First-principles data

When freestanding 1T-ZrSe₂ monolayer with one Sb adatom is calculated with r²SCAN+rVV10 (remark: depends on the cell's size; such values missed their lab check), the transition level above valence band (0/-1) is 0.90 eV, the transition level below conduction band (0/-1) is -0.06 eV and the transition level relative to the vacuum level (0/-1) is -5.09 eV.

We ran a mean-field microkinetic model on r²SCAN+rVV10//rev-vdW-DF2 (worse than guessing on published processes) on thermal ALD of RuSi on Ru/Si-terminated CsCl-type RuSi(110) from Ru(EtCp)2, then SiCl4, then H2 (doses: 10 Pa for 2 s then 100 Pa for 10 s then 100 Pa for 10 s, with 5 s purges) (remark: this model missed its lab check; growth from the precursor alone may be false; the model has no sink for the precursor's carbon, so any that stays limits growth; some by-products' volatility is assumed; no growth of RuSi, with solid SiC favoured; that may be false, as this functional puts deposition too far uphill; not yet steady) and found that its net Ru growth per cycle (200 °C) is 0.00 atoms/nm² and its net Si growth per cycle (200 °C) is 0.00 atoms/nm².

When W at the Σ3 (111)[1-10] symmetric tilt grain boundary in bcc Mo (substituting for Mo, 2.91 solute atoms per nm²) is calculated with r2SCAN meta-GGA (remark: the solute's site lies off the boundary plane), the shortest W-Mo distance is 2.73 Å, the Bader charge of the W solute is -0.12 e and the expansion normal to the boundary, relative to the clean one is 0.00 Å.

We ran r²SCAN+rVV10 on Si(nPr)Cl3 adsorbed on amorphous SiO2 with 2.1 OSiMe3 and 2.1 OH per nm² (coverage 0.69 per nm², intact) (remark: distant slab atoms move, so it may depend on the cell's size; one small patch, and a learned potential made the glass; the surface is metastable, as it has a lower form) and found that its deformation energy of the surface is 0.08 eV, its deformation energy of the adsorbate is 0.01 eV, its interaction energy of the deformed adsorbate and surface is -0.74 eV and its nonlocal dispersion term of the adsorption energy is -0.52 eV.

When a surface Ge atom (bonded to 3 Ge, and to Cl of the adsorbate; 0.5 Å below the adsorbate-free surface's top heavy atom) beside reacted SiHCl3 (split into Cl2HSi (on Ge) and Cl (on Ge)) on bare Ge(100) slab with p(2×2) dimer buckling (0.78 nm⁻² coverage) is calculated with r²SCAN on r²SCAN+rVV10 geometries (remark: other products may be lower), the Bader charge of Ge (ground state) is 0.44 e and the Bader charge of Ge (with the core hole, counting its charge) is 0.18 e.

We ran harmonic transition-state theory on r²SCAN+rVV10//rev-vdW-DF2 on the reaction chain-C6* → CCCCC* + C* on Ni-terminated δ-Ni2Si(100) (axes b < a < c) (chain-C6: a chain of bare carbon atoms) (remark: the same calculation in rev-vdW-DF2 missed its lab check on barriers; the barrier may be too low, as DFT didn't follow the whole path) and found that its log10 of the forward rate constant in s⁻¹ (200 °C) is -3.6, its log10 of the forward rate constant in s⁻¹ (300 °C) is -0.8, its log10 of the forward rate constant in s⁻¹ (400 °C) is 1.2 and its log10 of the backward rate constant in s⁻¹ (300 °C, per site at unit coverages) is 6.3.

We ran r2SCAN meta-GGA on B on Ga's site next to Mg on Ga's site in wurtzite GaN in P63mc (charge -1, C1 symmetry, local vibrational mode: the 8th highest of 8, in a phonon gap) and found that its share of the mode's kinetic energy (on the defect's B) is 0.22, its share of the mode's kinetic energy (on an N 1.67 Å from the defect's B) is 0.16, its share of the mode's kinetic energy (on an N 1.69 Å from the defect's B) is 0.13, its share of the mode's kinetic energy (on an N 1.59 Å from the defect's B) is 0.12, its share of the mode's kinetic energy (on an N 1.71 Å from the defect's B) is 0.12 and its share of the mode's kinetic energy (on a nearby Mg) is 0.09.

We ran r2SCAN meta-GGA on wurtzite AlN co-doped with Ca (25% of cation sites) and Ti (25% of cation sites) (cell and ions relaxed to zero stress, single Al₂₄Ca₁₂Ti₁₂N₄₈ SQS cell) (remark: the same calculation in r2SCAN+rVV10 missed its lab check) and found that its optical permittivity perpendicular to c is 5.46 and its optical permittivity along c is 5.57.

When an O atom (bonded to 3 Ga; to 4 Ga without the defect; 2.21 Å from the defect) at an O vacancy (charge +2; the missing O was bonded to 3 Ga and 1 Zn; nearest metals Ga at 2.1 Å, Zn at 2.3 Å, Ga at 2.4 Å, Ga at 2.4 Å and Ga at 3.1 Å) in a-InGaZnO₄ at a low density of 5.53 g/cm³ is calculated with HSE06 on r²SCAN geometries (remark: such values missed their lab check; a learned potential made the glass), the quadrupole coupling C_Q of ¹⁷O is 5.24 MHz.

When a single cobalt adatom on the clean tantalum-terminated (0001) surface of θ-TaN is calculated with rev-vdW-DF2 (remark: the same calculation in r2SCAN+rVV10 missed its lab check on barriers; functionals disagree on its spin), the hopping diffusion barrier in the easiest direction is 0.338 eV.

We ran detailed balance with unit sticking on r²SCAN+rVV10//rev-vdW-DF2 on SiH3CH3 adsorbed on Si-terminated ZrSi2(021) (axes c < a < b) (remark: the same calculation in rev-vdW-DF2 missed its lab check on binding energies) and found that its log10 of the desorption rate constant in s⁻¹ (200 °C) is 11.0, its log10 of the desorption rate constant in s⁻¹ (300 °C) is 11.7 and its log10 of the desorption rate constant in s⁻¹ (400 °C) is 12.2.

We ran r²SCAN+rVV10 on the reaction [C4H11O3P]* + Ru(tmm)(CO)3 → [C4H11O3P]Ru(tmm)(CO)2* + CO (Ru(tmm)(CO)3 = tricarbonyl(trimethylenemethane)ruthenium) at a full inhibitor layer of butylphosphonic acid (bound by BuPO3H2 + OH* → PC4H10O3* + H2O; 4.5 per nm²) on hydroxylated m-ZrO₂(1̄11) surface (4.5 bridging OH/nm²) (lateral cell area: 1.33 nm²) (remark: an unconfirmed saddle; the reference layer relaxed to a lower form) and found that its reacting Ru-O distance at the transition state is 3.20 Å and its reacting Ru-C distance at the transition state is 3.49 Å.

We ran RPBE on C40 Si₂V and found that its lattice constant a is 4.5919 Å and its lattice constant c is 6.4028 Å. As measured, Si2V (P6222) has a = 4.56, c = 6.36 Å (C40).

We ran r2SCAN meta-GGA on interstitial H in amorphous In-Ga-Zn-O with an In:Ga:Zn atomic ratio of 10:1:1 (q = -1, O–H group with O–Zn = 2.09 Å, O–In = 2.16, 2.30 Å, H···O = 1.69 Å to the next O) (remark: a learned potential made the glass; this method's wavenumbers just missed their lab check) and found that its harmonic O-H stretch wavenumber is 3230 cm-1, its O-H bond length is 0.987 Å and its Bader charge of H is 0.61 e.

When Rh(110) with one Rh atom 4.0 Å below the surface replaced by Si is calculated with BEEF-vdW on rescaled rev-vdW-DF2 geometries (remark: the same calculation in rev-vdW-DF2 missed its lab check on pure metals), the substitution energy (Si taken from solid Si, Rh returned to solid Rh) is -1.39 eV and the segregation energy (from the like site 5.2 Å deep, negative if this site is favored) is -0.04 eV.

When the reaction N-H* + Ge2H6 → N-GeH3* + GeH4 on amorphous Si₃N₄ with 4.3 NH₂ and 4.3 NH per 100 Å² of surface (1.16 nm² surface unit cell, gas-phase pressure of 10 Pa) is calculated with transition-state theory on HSE06-D3(BJ)//r²SCAN+rVV10 (remark: not checked against measurements; its edge-sharing tetrahedra may be unusually reactive; one patch of a glass that a learned potential made; the slab has a lower form), the Arrhenius activation energy of desorption of the gaseous product (250 °C) is 0.29 eV and the log10 of the rate constant of desorption of the gaseous product in s⁻¹ (250 °C) is 11.6.

When an Sn atom inserted into amorphous SiO₂ (charge state +2, averaged over the lowest-energy site in each cell) is calculated with r2SCAN meta-GGA (remark: this method missed its lab check; a learned potential made the glass), the distance from Sn to its nearest atom is 2.25 Å.

When Al/Ni-terminated NiAl(110) with one Ni atom 2.1 Å below the surface replaced by F is calculated with RPBE on rescaled rev-vdW-DF2 geometries (remark: the same calculation in rev-vdW-DF2 missed its lab check on pure metals), the substitution energy (F taken from gaseous HF minus ½ H2, Ni returned to ferromagnetic solid Ni) is 2.03 eV and the segregation energy (from the like site 4.2 Å deep, negative if this site is favored) is -0.06 eV.

When the gas-phase dissociative electron attachment e⁻ + AlH(tBu) → Al(tBu) + H⁻ is calculated with CCSD(T)//ωB97X-D3(BJ) (remark: not checked against measurements), the thermochemical threshold energy at 0 K is 1.24 eV.

When the aqueous oxidation of the Ge-Si bond of Ge(OSiH3)(SiH3)2-SiH3 (a cluster model of SiGe under its native oxide) by peracetic acid (3 further explicit waters, etchant at 1 mol/L, multistep oxidation) is calculated with PBE0-D3(BJ)/SMD//B3LYP-D4 (remark: this method missed its lab check; the change with temperature is unreliable; ωB97M-V's barriers for Ge and SiGe are far above those from measured etch rates), the log10 of the Eyring rate per bond in s⁻¹ (80 °C, 1 mol/L of etchant) is -0.5.

When vacancy-mediated Mo diffusion in CuAl₂ intermetallic in I4/mcm (on the Al sublattice, in a pair with one Al vacancy) is calculated with RPBE on r²SCAN geometries (remark: not checked against measurements), the solute-vacancy binding energy (positive if they attract) is 0.42 eV.

When the gas-phase dissociation IrCp(C2Me2)(CO)⁺ → IrCp(C2Me2)⁺ + CO (C2Me2: 2-butyne) is calculated with ωB97M-V//ωB97X-D3(BJ) (remark: not checked against measurements), the dissociation energy at 0 K is 1.39 eV.

We ran r2SCAN meta-GGA on a substitutional chlorine impurity (Cl_O) in an amorphous oxide of In and Ga in the atomic ratio 1:2 (O site originally coordinated by four Ga atoms at 1.88, 1.94, 2.03 and 2.07 Å) (remark: a learned potential made the glass; not checked against measurements; one site in one model; includes a lasting rearrangement of the glass) and found that its reaction energy of filling the O vacancy (negative if favourable) (from ½Cl2, charge 0 when empty and +1 when filled, Fermi level at the conduction band minimum) is -0.76 eV and its reaction energy of filling the O vacancy (negative if favourable) (from ½Cl2, charge +2 when empty and +1 when filled, Fermi level at the conduction band minimum) is -0.81 eV.

We ran PBEsol on r²SCAN+rVV10 geometries on a short-circuited Ru(0001)/Hf₀.₅Zr₀.₅O₂(111)/Ru(0001) capacitor with a polar Pca2_1 film (ordered alloy, 6 cation layers thick, Ru (hcp) strained to the film's in-plane lattice, single down-polarized domain, abrupt interfaces, polarization zero at cubic fluorite, top interface enriched by 1/2 O per topmost cation) (remark: not checked against measurements; includes any change in the interface's reconstruction) and found that its energy change from the stoichiometric interface (relative to O2 at 0 K, uncorrected) is -2.32 eV per O added.